Calculations on a two-dimensional crystal of orthorhombic Cu2SO4 (copper(I) sulfate) (Fddd) (3 monolayers) with PBE0+D3(BJ)-ATM yield an ionization energy of 6.44 eV.
Calculations on orthorhombic La4CrWO12 (Amm2) with r2SCANh yield a theoretical band gap of 3.39 eV.
With DFT-PBEsol, we obtain for a (001)-oriented orthorhombic HfMoSi surface (Pnma) (film thickness 4.1 Å) a surface energy of 2.69 J/m2.
Calculations on the (001) surface of BaFe2Se3 (Pnma) (8.9 Å film) with DFT-PBEsol (remark: not the ground state) yield a largest spin moment on one atom of 2.951 μB.